Simulation summary

Q: What does r²SCAN+rVV10 give for the reaction Ga(C2H5)2* → GaH(C2H5)* + C2H4(g) (β-hydride elimination; the group's β H atom goes to the Ga atom that bore the alkyl) at the two atoms of one dimer (Ge-Ga(C2H5)2 and Ge-H) on otherwise H-saturated Ge(001)(2×1) (2.56 nm² simulation cell)?
A: The transition-state interatomic distance of the H–Ga bond made in the reaction is 1.66 Å, the transition-state interatomic distance of the C–H bond broken in the reaction is 1.70 Å, the TS bond length of the shorter of the two Ga–C bonds that are cleaved is 2.14 Å, the TS bond length of the longer of the two Ga–C bonds that are cleaved is 2.29 Å and the lower bound on the TS imaginary frequency is 732 1/cm.